Relaxed structures from a DFT study of CH2CH2OH adsorbed on Ru(0001) precovered with 2.9 tmm per nm²

They can include metastable forms and reference structures, such as a clean host or a free molecule. Learned potentials proposed many of the starting structures, and made any amorphous part.

A slab (C14H23ORu64), relaxed in rev-vdW-DF2 with the first 32 atoms held:
102
Lattice="10.8425 0 0 -5.4212 9.3898 0 0 0 22.5" pbc="T T F"
Ru 0 1.565 6
Ru 2.711 1.565 6
Ru 5.421 1.565 6
Ru 8.132 1.565 6
Ru -1.355 3.912 6
Ru 1.355 3.912 6
Ru 4.066 3.912 6
Ru 6.777 3.912 6
Ru -2.711 6.26 6
Ru 0 6.26 6
Ru 2.711 6.26 6
Ru 5.421 6.26 6
Ru -4.066 8.607 6
Ru -1.355 8.607 6
Ru 1.355 8.607 6
Ru 4.066 8.607 6
Ru 1.355 0.783 8.138
Ru 4.066 0.783 8.138
Ru 6.777 0.783 8.138
Ru 9.487 0.783 8.138
Ru 0 3.13 8.138
Ru 2.711 3.13 8.138
Ru 5.421 3.13 8.138
Ru 8.132 3.13 8.138
Ru -1.355 5.477 8.138
Ru 1.355 5.477 8.138
Ru 4.066 5.477 8.138
Ru 6.777 5.477 8.138
Ru -2.711 7.825 8.138
Ru 0 7.825 8.138
Ru 2.711 7.825 8.138
Ru 5.421 7.825 8.138
Ru 4.074 3.926 10.25
Ru -0.002 1.563 10.269
Ru 2.715 1.573 10.264
Ru 5.415 1.564 10.254
Ru 8.145 1.563 10.262
Ru -1.335 3.903 10.254
Ru 1.355 3.915 10.277
Ru 6.771 3.922 10.257
Ru -2.716 6.265 10.282
Ru 0.011 6.265 10.265
Ru 2.728 6.269 10.289
Ru 5.43 6.264 10.261
Ru -4.064 8.597 10.263
Ru -1.344 8.592 10.253
Ru 1.363 8.589 10.267
Ru 4.074 8.6 10.26
Ru 1.373 0.828 12.313
Ru 3.98 0.795 12.31
Ru 6.77 0.777 12.273
Ru 2.702 3.146 12.296
Ru 5.443 3.073 12.335
Ru 8.132 3.131 12.269
Ru -1.35 5.44 12.307
Ru 1.376 5.493 12.329
Ru 9.466 0.829 12.357
Ru -0.005 3.183 12.362
Ru 4.078 5.435 12.361
Ru 6.788 5.454 12.364
Ru -2.707 7.785 12.367
Ru 0.002 7.901 12.365
Ru 2.711 7.858 12.377
Ru 5.422 7.86 12.376
C -0.678 4.11 14.225
H -1.343 5.046 14.228
C 3.046 0.799 14.282
H 1.942 0.737 14.44
C -0.264 8.728 14.408
C -1.717 8.891 14.401
C 9.334 0.934 14.521
C 5.753 2.884 14.475
C 5.535 4.303 14.473
C 4.184 4.85 14.46
C 6.697 5.163 14.503
C -2.499 7.698 14.521
C 2.752 8.103 14.533
C 5.24 8.228 14.493
C 3.956 8.889 14.494
H 5.713 0.268 14.601
O 1.268 5.531 14.587
H 0.744 6.363 14.586
H -1.341 3.38 14.719
H 3.413 4.113 14.736
H 6.765 2.581 14.774
H -0.612 1.422 14.915
H 8.402 1.376 14.892
H 3.428 1.639 14.868
H 7.59 4.665 14.899
H -1.935 6.822 14.856
H 1.908 8.653 14.942
H -4.82 8.886 14.874
H 4.989 2.273 14.951
H 4.049 5.774 15.03
H 6.546 6.134 14.964
H 2.855 7.113 14.977
H 5.231 7.266 15.01
H -3.452 7.797 15.024
H 0.059 7.963 15.136
C 0.46 4.477 15.158
H 1.141 3.627 15.316
H 0.108 4.831 16.147

A slab (C14H23ORu64), relaxed in rev-vdW-DF2 with the first 32 atoms held:
102
Lattice="10.8425 0 0 -5.4212 9.3898 0 0 0 22.5" pbc="T T F"
Ru 0 1.565 6
Ru 2.711 1.565 6
Ru 5.421 1.565 6
Ru 8.132 1.565 6
Ru -1.355 3.912 6
Ru 1.355 3.912 6
Ru 4.066 3.912 6
Ru 6.777 3.912 6
Ru -2.711 6.26 6
Ru 0 6.26 6
Ru 2.711 6.26 6
Ru 5.421 6.26 6
Ru -4.066 8.607 6
Ru -1.355 8.607 6
Ru 1.355 8.607 6
Ru 4.066 8.607 6
Ru 1.355 0.783 8.138
Ru 4.066 0.783 8.138
Ru 6.777 0.783 8.138
Ru 9.487 0.783 8.138
Ru 0 3.13 8.138
Ru 2.711 3.13 8.138
Ru 5.421 3.13 8.138
Ru 8.132 3.13 8.138
Ru -1.355 5.477 8.138
Ru 1.355 5.477 8.138
Ru 4.066 5.477 8.138
Ru 6.777 5.477 8.138
Ru -2.711 7.825 8.138
Ru 0 7.825 8.138
Ru 2.711 7.825 8.138
Ru 5.421 7.825 8.138
Ru 2.725 1.574 10.246
Ru -4.05 8.606 10.242
Ru -0.005 1.571 10.255
Ru 5.437 1.567 10.261
Ru 8.136 1.562 10.265
Ru -1.356 3.904 10.255
Ru 1.356 3.916 10.277
Ru 4.084 3.908 10.277
Ru 6.782 3.906 10.296
Ru -2.697 6.241 10.254
Ru 5.433 6.249 10.254
Ru 0 6.253 10.274
Ru 2.71 6.27 10.279
Ru -1.35 8.611 10.257
Ru 1.365 8.613 10.263
Ru 4.052 8.61 10.274
Ru 1.37 0.797 12.267
Ru 4.029 0.786 12.344
Ru 0.048 3.113 12.343
Ru 2.717 3.144 12.289
Ru 1.342 5.487 12.338
Ru 4.039 5.487 12.327
Ru -2.772 7.839 12.314
Ru 0.021 7.809 12.295
Ru 5.455 7.86 12.271
Ru 6.762 0.75 12.376
Ru 9.513 0.746 12.355
Ru 5.407 3.119 12.385
Ru 8.174 3.126 12.385
Ru -1.356 5.545 12.352
Ru 6.777 5.464 12.367
Ru 2.742 7.769 12.368
H 4.063 5.968 14.25
C 3.394 6.905 14.255
C -3.706 8.017 14.27
C -1.609 6.507 14.378
C -3.066 6.716 14.401
H 6.043 7.916 14.433
C 6.318 0.642 14.49
C 9.718 0.729 14.507
C 3.862 0.86 14.501
C 5.14 1.504 14.497
C -1.04 2.162 14.479
C 0.246 2.818 14.483
C 5.204 2.947 14.537
C 8.632 3.015 14.502
C 6.864 5.604 14.522
H 1.988 4.671 14.612
O 1.446 5.492 14.633
H -1.015 7.405 14.611
H 1.084 2.182 14.801
H 4.044 7.642 14.752
H -3.331 8.878 14.82
H 0.649 9.007 14.8
H 10.629 0.245 14.871
H 8.815 0.292 14.932
H 3.022 1.468 14.857
H 4.281 3.417 14.902
H -1.952 4.003 14.878
H -1.546 9.247 14.929
H 7.767 2.603 15.021
H 6.085 3.375 15.006
H 0.236 3.789 14.981
H 7.281 4.712 14.968
H -1.231 5.666 14.975
H 5.894 5.861 14.956
H 7.171 1.009 15.061
C 2.268 6.539 15.198
H 1.594 7.387 15.379
H 2.635 6.176 16.178

A slab (C14H23ORu64), relaxed in rev-vdW-DF2 with the first 32 atoms held:
102
Lattice="10.8425 0 0 -5.4212 9.3898 0 0 0 22.5" pbc="T T F"
Ru 0 1.565 6
Ru 2.711 1.565 6
Ru 5.421 1.565 6
Ru 8.132 1.565 6
Ru -1.355 3.912 6
Ru 1.355 3.912 6
Ru 4.066 3.912 6
Ru 6.777 3.912 6
Ru -2.711 6.26 6
Ru 0 6.26 6
Ru 2.711 6.26 6
Ru 5.421 6.26 6
Ru -4.066 8.607 6
Ru -1.355 8.607 6
Ru 1.355 8.607 6
Ru 4.066 8.607 6
Ru 1.355 0.783 8.138
Ru 4.066 0.783 8.138
Ru 6.777 0.783 8.138
Ru 9.487 0.783 8.138
Ru 0 3.13 8.138
Ru 2.711 3.13 8.138
Ru 5.421 3.13 8.138
Ru 8.132 3.13 8.138
Ru -1.355 5.477 8.138
Ru 1.355 5.477 8.138
Ru 4.066 5.477 8.138
Ru 6.777 5.477 8.138
Ru -2.711 7.825 8.138
Ru 0 7.825 8.138
Ru 2.711 7.825 8.138
Ru 5.421 7.825 8.138
Ru 1.355 3.903 10.248
Ru 0.012 1.562 10.267
Ru 2.705 1.567 10.253
Ru 5.435 1.565 10.26
Ru 8.122 1.565 10.265
Ru -1.354 3.908 10.257
Ru 4.07 3.912 10.251
Ru 6.777 3.897 10.258
Ru -2.694 6.262 10.267
Ru -0.002 6.266 10.269
Ru 2.725 6.251 10.264
Ru 5.419 6.273 10.268
Ru -4.062 8.606 10.261
Ru -1.355 8.605 10.261
Ru 1.361 8.614 10.282
Ru 4.062 8.593 10.281
Ru 4.087 0.77 12.292
Ru 9.482 0.788 12.293
Ru -0.032 3.085 12.349
Ru 5.39 3.075 12.348
Ru 2.674 3.185 12.338
Ru 8.094 3.19 12.347
Ru 1.346 5.47 12.284
Ru 4.134 5.483 12.346
Ru 6.776 5.471 12.285
Ru 2.674 7.78 12.331
Ru -0.022 7.857 12.301
Ru 1.417 0.796 12.36
Ru 6.804 0.756 12.39
Ru -1.285 5.494 12.359
Ru -2.722 7.787 12.359
Ru 5.401 7.884 12.37
C 2.621 3.695 14.437
C 8.073 3.79 14.434
C 4.037 3.95 14.448
C 7.112 0.501 14.521
C 1.791 0.651 14.482
C -0.449 2.923 14.461
C 4.976 2.858 14.461
C -1.346 4.056 14.455
C 4.493 5.311 14.472
C -0.809 5.395 14.489
C -3.006 7.648 14.504
C 5.407 8.318 14.504
C -4.026 8.662 14.483
O 2.417 7.578 14.554
H 4.535 1.891 14.738
H 2.026 4.582 14.7
H 7.443 4.651 14.699
H 2.841 0.801 14.764
H 8.125 0.816 14.839
H -0.939 1.983 14.753
H 5.538 5.439 14.78
H 0.255 5.451 14.754
H -3.346 6.664 14.841
H 3.3 7.888 14.84
H 0.455 8.112 14.78
H 4.784 9.176 14.808
H 6.416 1.2 14.999
H 1.11 1.321 15.003
H 2.313 2.809 14.987
H 7.776 2.889 14.978
H 0.476 3.09 15.009
H 5.901 3.059 15.002
H 3.808 5.986 14.986
H -1.395 6.142 15.018
H -2.069 7.961 14.98
H 5.187 7.416 15.082
C 1.441 8.521 15.08
H 1.509 8.472 16.186

A slab (C14H23ORu64), relaxed in rev-vdW-DF2 with the first 32 atoms held:
102
Lattice="10.8425 0 0 -5.4212 9.3898 0 0 0 22.5" pbc="T T F"
Ru 0 1.565 6
Ru 2.711 1.565 6
Ru 5.421 1.565 6
Ru 8.132 1.565 6
Ru -1.355 3.912 6
Ru 1.355 3.912 6
Ru 4.066 3.912 6
Ru 6.777 3.912 6
Ru -2.711 6.26 6
Ru 0 6.26 6
Ru 2.711 6.26 6
Ru 5.421 6.26 6
Ru -4.066 8.607 6
Ru -1.355 8.607 6
Ru 1.355 8.607 6
Ru 4.066 8.607 6
Ru 1.355 0.783 8.138
Ru 4.066 0.783 8.138
Ru 6.777 0.783 8.138
Ru 9.487 0.783 8.138
Ru 0 3.13 8.138
Ru 2.711 3.13 8.138
Ru 5.421 3.13 8.138
Ru 8.132 3.13 8.138
Ru -1.355 5.477 8.138
Ru 1.355 5.477 8.138
Ru 4.066 5.477 8.138
Ru 6.777 5.477 8.138
Ru -2.711 7.825 8.138
Ru 0 7.825 8.138
Ru 2.711 7.825 8.138
Ru 5.421 7.825 8.138
Ru -1.351 3.92 10.25
Ru 0 1.555 10.27
Ru 2.723 1.573 10.275
Ru 5.418 1.575 10.26
Ru 8.145 1.551 10.267
Ru 1.372 3.918 10.262
Ru 4.074 3.912 10.258
Ru 6.766 3.917 10.279
Ru -2.703 6.247 10.252
Ru 0.006 6.241 10.27
Ru 2.72 6.25 10.268
Ru 5.425 6.255 10.269
Ru -4.061 8.613 10.263
Ru -1.352 8.614 10.253
Ru 1.369 8.609 10.272
Ru 4.063 8.602 10.259
Ru 1.358 0.783 12.306
Ru -0.013 3.117 12.3
Ru 8.128 3.144 12.283
Ru -1.351 5.534 12.346
Ru 0.008 7.802 12.278
Ru 2.726 7.844 12.304
Ru -2.773 7.851 12.327
Ru 5.414 7.877 12.309
Ru 6.811 0.732 12.357
Ru 4.087 0.754 12.356
Ru 9.542 0.851 12.369
Ru 2.712 3.127 12.371
Ru 5.467 3.102 12.381
Ru 1.346 5.501 12.354
Ru 4.08 5.492 12.368
Ru 6.784 5.465 12.367
C -0.961 2.066 14.198
H -0.323 3.027 14.221
C -1.473 6.274 14.408
C -2.886 6.607 14.429
C -3.438 7.939 14.402
C 6.93 0.322 14.514
C 4.447 0.568 14.479
C 5.769 1.165 14.477
C 5.936 2.613 14.458
C 2.569 3.363 14.511
C 2.597 4.814 14.492
C 3.857 5.512 14.508
C 7.049 5.494 14.503
C 1.373 5.553 14.513
H 8.921 2.445 14.604
H -4.523 7.951 14.615
H -0.778 7.08 14.677
H 6.949 2.896 14.761
H 1.338 8.671 14.815
H -0.957 8.924 14.836
H 7.839 0.744 14.942
H 0.723 0.926 14.929
H 1.636 2.937 14.894
H 7.529 4.586 14.874
H 4.661 4.928 14.946
H 0.524 5.004 14.916
H 3.814 6.539 14.897
H 1.448 6.575 14.901
H -2.917 8.743 14.92
H 3.663 1.141 14.98
H 3.438 2.912 14.987
H -1.254 5.366 14.985
H 6.122 5.72 15.024
H 5.208 3.174 15.055
C -0.314 1.164 15.25
H 9.99 0.208 15.338
O -0.332 1.724 16.567
H 0.191 2.546 16.562
